Calculated properties

## wolframite-type FeNbO4
r2SCAN+U results
capacity on filling it with Li: 122 mAh/g
mean voltage of filling it with Li: 2.07 V
largest strain on filling it with Li: 4.8 %